When monoclinic Sn2CdPbTe4 in C2/m is calculated with DFT-PBEsol, the cell volume per atom is 30.6 Å³/atom.

When magnesium-site zinc (Zn_{Mg}) (site 1 of 2) in rhombohedral MoWMg2O6 in R3 (1 out of 8) is calculated with DFT-r2SCAN, the lattice parameter a is 5.182 Å, the lattice parameter c is 14.10 Å, the average nearest-neighbor distance at the 6-coordinate dopant site is 2.206 Å and the change in cell volume per atom is 0.235 %.

When a neutral vacant scandium site (Va_{Sc}) in tetragonal Pt9Sc2Y in P4/mmm (24-atom host supercell) is calculated with r²SCAN+D3(BJ)+SOC, the density of states N(E) averaged over approximately EF ± 0.4 eV is 0.757 states/eV per atom.

We ran DFT-HSE06 on a thin (10-10)-oriented layer of Pd2LaMgGe2 (approximately 8 Å thick, indexed in the ordered unit cell, with Ag on the outermost Pd sites) (remark: doubtful) and found that its density of states N(E) averaged over approximately EF ± 0.2 eV is 0.513 states/eV per atom.

When monoclinic Zr3SOSe3Te in Cm is calculated with r²SCAN+D3(BJ) (remark: doubtful: the cell and its end members may not have kept one structure), the E_mix (ref. Zr3S2Se3Te and Zr3O2Se3Te, both Cm) is -2.269 meV atom⁻¹.

When molybdenum-site tantalum (Ta_{Mo}) (site 4 of 4) in tetragonal ordered MoGe0.75Si1.25 in P4mm (1 out of 16) is calculated with DFT-PBEsol, the substitution energy E_sub is 0.20 eV.

We ran DFT-HSE06 on a neutral vacant selenium site (Va_{Se}) (site 1 of 5) in a sheet of Sn4TiSe10 (30-atom supercell, elemental reference states) (remark: doubtful: it includes the strain energy of another functional's geometry) and found that its E_form is 1.10 eV.

When cubic Nb4Sr3O12 in Im-3 is calculated with DFT-PBEsol, the density of states N(E) averaged over approximately EF ± 0.4 eV is 0.170 states/eV per atom.

When a neutral Sb-on-Te antisite (next to 2 Bi and 4 Sb) in BiSb5Se6Te3 in P1 (30-atom cell, from the pure elements) is calculated with DFT (LDA) (remark: doubtful: it includes the strain energy of another functional's geometry), the E_form is 0.96 eV.

When orthorhombic SnMg4Sr2Ge3 in C222 is calculated with r²SCAN+SOC (remark: doubtful), the density of states N(E) averaged over approximately EF ± 0.4 eV is 0.178 states/eV per atom.

When cadmium-site zinc (Zn_{Cd}) in monoclinic CdMg2Se2Te in Cm (1 out of 6) is calculated with DFT-PBEsol, the substitution energy E_sub is -0.02 eV.

When Bi substituting for Se in tetradymite-type Sb2SeTe2 in R-3m (1 in 7) is calculated with rev-vdW-DF2 (remark: doubtful: it includes the strain energy of another functional's geometry), the substitution energy E_sub is 1.51 eV.

When monoclinic TlKS(100) in P21/m (film 22.2 angstroms in thickness) is calculated with DFT-PBEsol, the E_vac − E_CBM is 1.86 eV.

Measurements on Mn4Be3Si3O12S (P-43n) find a bulk modulus of 111 GPa (helvite, single crystal, single-crystal compression). We ran PET-OMat-S (machine-learned potential) on helvine (Mn4Be3Si3O12S) (remark: not the ground state) and found that its K0 is 110 GPa.

We ran DFT-PBEsol on a neutral vacant aluminum site (Va_{Al}) (next to 1 As and 3 P) in monoclinic AlInPAs in Cm (36-atom supercell, elemental reference states) (remark: doubtful) and found that its E_form is 4.39 eV.

We ran DFT-PBEsol on silicon-site gallium (Ga_{Si}) in cubic indium disilicate (In2Si2O7) in Fd-3m (1 out of 8) and found that its substitution energy E_sub is 4.55 eV.

When Cd2ZnSeTe2 in I-4m2 is calculated with DFT-r2SCAN, the electron band mass is 0.10 mₑ.

We ran DFT-PBEsol on molybdenum-site niobium (Nb_{Mo}) (site 2 of 4) in monoclinic AgPt2Mo9 in P2/m (1 out of 18) and found that its density of states N(E) averaged over approximately EF ± 0.4 eV is 0.810 states/eV per atom.

When the (110) surface of ScZrRuFe in F-43m (11.1 Å film) is calculated with MACE-MPA-0 (machine-learned potential), the surface energy per unit area is 1.72 J m⁻².

We ran DFT-PBEsol on tetragonal PuSbTe(100) in P4/nmm (film 10.7 angstroms in thickness) and found that its WF is 4.15 eV.

We ran optPBE-vdW on CaHfNi2 in P4/mmm and found that its c33 is 138.4 GPa, its c44 is 28.47 GPa and its Hill-averaged Poisson ratio is 0.296.

In the lab, Pt3Fe (Pm-3m) shows an ordered moment of 3.3 μB (for Fe). We ran DFT-r2SCAN on isoferroplatinum (Pt3Fe) (remark: not the ground state) and found that its density of states N(E) averaged over approximately EF ± 0.4 eV is 0.795 states/eV per atom, its near-EF spin polarization is -33.86 % and its maximum local spin moment is 3.575 Bohr magnetons.

We ran DFT-r2SCAN on tetragonal V2TiN(100) in P4/nmm (film 7.5 angstroms in thickness) and found that its mean nearest-neighbour distance is 2.085 Å, its extent of the slab's atomic coordinates along the surface normal is 5.933 Å and its minimum atomic pair distance r_min is 1.869 Å.

When rhombohedral Sn3Pt2(10-11) in R-3c (film 8.3 angstroms in thickness) is calculated with DFT-r2SCAN, the WF is 4.42 eV.

When oxygen-site phosphorus (P_{O}) in bromellite (beryllia) (1 out of 36) is calculated with DFT-r2SCAN, the total spin moment per cell is 1 Bohr magnetons and the maximum local spin moment is 0.298 Bohr magnetons.

We ran DFT-PBEsol on niobium-site chromium (Cr_{Nb}) in tetragonal ordered Ta0.5Nb0.5Mo3 in P4/mmm (1 out of 4) and found that its density of states N(E) averaged over approximately EF ± 0.4 eV is 0.522 states/eV per atom.

When oxygen-site nitrogen (N_{O}) (5-fold site) in hexagonal lithium sodium carbonate (NaLiCO3) in P-62m (1 out of 18) is calculated with PBEsol+D3 (remark: doubtful), the computed widest gap in the density of states around EF is 3.090 eV.

When Ti12Sn3Pb in Imm2 is calculated with r²SCAN+rVV10, the cell volume per atom is 17.8 Å³/atom.

When monoclinic RuKO3 in P21/c is calculated with WC (remark: doubtful: the k-mesh, or the interpolation on it, may be too coarse), the total magnetic moment per atom is 0.05 μ_B/atom.

We ran DFT (LDA) on a neutral hydrogen interstitial defect (H_{i}) in tetragonal AlLa2Ge2 in P4/mbm (30-atom host supercell) and found that its density of states N(E) averaged over approximately EF ± 0.4 eV is 0.454 states/eV per atom.

We ran DFT-r2SCAN on tetragonal In2CoSc3 in P4/mmm and found that its total magnetic moment per atom is 0.12 μ_B/atom.

When iron-site lithium (Li_{Fe}) in orthorhombic iron monoboride (FeB) in Cmcm (1 out of 12) is calculated with DFT-PBEsol, the substitution energy E_sub is 0.55 eV.